Calculated properties

Compound & Space group & Case & Functional & Remark & Result \\
\hline
Cl_O in a-InGaZnO$_{4}$ & - & where the host O atom was bonded to Zn at 2.16 Å and to In at 2.06, 2.21 and 2.24 Å & HISS & a learned potential made the glass; not checked against measurements; one site in one model; the ion has left its site, so it's more like an interstitial near a neutral vacancy; includes a lasting rearrangement of the glass & (-/+) thermodynamic transition level below the conduction band edge -0.11 eV \\
bare Mo(110) & - & reaction Ru(EtCp)2 → Ru(EtCp)* + EtCp* (Ru(EtCp)2 = bis(ethylcyclopentadienyl)ruthenium) at a full inhibitor layer of 3-hexyne (bound by hexyne → C6H9* + ½ H2; 3.3 per nm²), less one molecule per cell,, 1.54 nm² cell & optB88-vdW//r2SCAN+rVV10 & not checked against measurements; a spectator ligand has slipped on or left its metal; the inhibitors move aside, over an unknown barrier & adsorbed-product state energy with respect to the isolated reactants 0.67 eV \\
CH$_{3}$-capped (101) facet of SiO$_{2}$ in the α-cristobalite phase with 4.9 Si–CH$_{3}$ bonds per nm² & - & surface Si atom (bonded to 3 O and C; 2.2 Å below the surface's top heavy atom; one of 4 alike) & r2SCAN+rVV10 & - & minimum bond distance r$_{min}$(Si–O) 1.62 Å; maximum bond distance r$_{max}$(Si–O) 1.63 Å; internuclear distance of the silicon-carbon bond 1.85 Å \\
gas-phase dissociation In(C5Me5)Me2 → InMe2 + C5Me5 & - & - & r2SCAN-D4//ωB97X-D3(BJ) & not checked against measurements & bond cleavage energy at 0 K 2.07 eV \\
O-precovered Ru(0001) (0.25 ML, hcp sites, 2×2) & - & N atom (bonded to 2 C and Zr, and to Ru of the surface; one of 2 alike) of intact adsorbed Zr(NMe2)4, surface coverage 0.99 nm⁻² & r2SCAN ΔSCF on r2SCAN+rVV10 geometries & its lab check passed, but had no case like this & N 1s core-level binding energy relative to E$_{F}$ (calibrated against one experimental peak) 397.50 eV \\
elemental silicon-I & - & substitutional nitrogen adjacent to a carbon interstitial, charge -1, C1 symmetry, local vibrational mode: the 4th highest of 5 & DFT-r2SCAN & - & mode frequency (harmonic) 633 1/cm; harmonic wavenumber ν̃ with the defect's carbon-12 atom replaced by carbon-13 614 1/cm \\
orthorhombic hafnium dioxide (HfO$_{2}$) & Pca2$_{1}$, orthorhombic & oxygen divacancy, charge +1, spin 1/2, on the O site with 3 Hf at a mean 2.10 Å and the O site with 4 Hf at a mean 2.18 Å, about C1 symmetry, nucleus: Hf with 5 O at 2.01 to 2.20 Å, 3.92 Å from the atom with the most spin & DFT-HSE06 & hardly checked against measurements for such a metal; the electron may be partly the host's own; the orbital term is left out, and may be large; the isotropic part lacks core polarization & ¹⁷⁷Hf A-tensor eigenvalue of smallest magnitude -18.4 MHz; ¹⁷⁷Hf A-tensor eigenvalue of intermediate magnitude -35.9 MHz; largest-magnitude principal value of the ¹⁷⁷Hf hyperfine tensor -41.5 MHz \\
Li2PdAl & F-43m & - & PBEsol + Boltzmann transport with electron-phonon scattering & the same calculation in r2SCAN missed its lab check & phonon contribution to the electrical resistivity at 295 K 7.21 μΩ-cm; electron mean free path at 295 K, ρλ/ρ$_{ph}$ 11.3 nm \\
cubic tantalum monocarbide (TaC) & Fm$\bar{3}$m, cubic & manganese atom occupying a carbon lattice site, rich limits from the elemental reference phases or the onset of spontaneous vacancy formation, neglecting secondary compound phases & DFT-r2SCAN & not checked against measurements & E$_{sol}$(Mn), Ta-rich, μ_Mn = E$_{bulk}$(Mn) 4.81 eV; E$_{sol}$(Mn), C-rich, μ_Mn = E$_{bulk}$(Mn) 5.44 eV \\
amorphous In-Ga-Zn oxide (In:Ga:Zn = 2:1:1) & - & In atom (bonded to 5 O; 3.80 Å from the defect) at an O vacancy holding one H (charge -1; as H on metal; the missing O was bonded to 2 In and 1 Ga; nearest metals In at 1.9 Å, Ga at 2.1 Å, In at 2.3 Å, Zn at 2.7 Å and Zn at 3.2 Å) & LAK on r2SCAN geometries & such values missed their lab check, which had only other elements; a learned potential made the glass; it may ionize in a larger cell; metals trap two of the electrons, and in HSE06 such forms are almost never as stable as charge +1 & C_Q(¹¹⁵In) -298 MHz \\
bare α-Al2O3(0001) & - & surface Al atom (bonded to H and 3 O; 0.7 Å above the adsorbate-free surface's top heavy atom) beside reacted SiH2I2 (split into SiH (on O), H (on Al) and 2 × I (on Al)), coverage 0.73 per nm² & HSE06 ΔSCF on r2SCAN+rVV10 geometries & its lab check passed, but had no case like this; its calibration, in a metal, may not carry over; other products may be lower & Al 2p3/2 core-level binding energy (CLBE, from the surface's pre-adsorption vacuum level, aligned to one measured peak) 77.65 eV \\